pristine Cu(100), ordered monolayer of the phosphonic acid C8H19O3P (R-PO(OH)2 → RPO3* + H2, R = octyl), molecular coverage 4.51 nm⁻², 2 per periodic cell; BEEF-vdW on rev-vdW-DF2 geometries (remark: this kind of calculation missed its lab check; such changes were mostly too negative); Φ$_{coated}$ − Φ$_{uncoated}$ 0.21 eV
bare α-Al2O3(0001), ordered monolayer of the sulfonic acid C18H38O3S (R-SO3H → RSO3* + H*, R = octadecyl, H* on a surface anion), 5.11 molecules per nm², 1 per cell; r2SCAN+rVV10 on rev-vdW-DF2 geometries (remark: this kind of calculation missed its lab check; such changes were mostly too negative); surface-dipole contribution to the work function change on coating (vacuum-level step, no band bending) -1.98 eV